Simulation summary

Calculations on an In atom (neighbours O at 2.10, 2.11, 2.12, 2.14, 2.15 and 2.51 Å; nearest metal Zn at 3.09 Å; 3.1 Å from the defect) at interstitial H (charge +1; as a hydroxyl; nearest metals In at 2.5 Å, In at 2.7 Å, Ga at 2.7 Å, Ga at 2.9 Å and In at 3.1 Å) in InGaZnO₄ in the amorphous phase with r2SCAN ΔSCF (remark: not checked against measurements; a learned potential made the glass; without the cell's charged background, about 0.2 eV higher per unit of positive charge) yield a core-level In 3d binding-energy shift (relative to its element's mean in the defect-free film) of 0.04 eV.